Formula & Symmetry & Case & Functional & Result & observed \\
\hline
bismuth oxysulfide & P$\bar{3}$m1, No. 164 & - & HSE06 & lowest optical phonon at the zone centre (negative if imaginary) 66.22 cm⁻¹ & - \\
wurtzite MgTe & P63mc & at 4 GPa & HSE06 & theoretical band gap 3.8 eV & MgTe (β, wurtzite, P63mc) at ambient pressure: band gap = 3.49 eV (direct) \\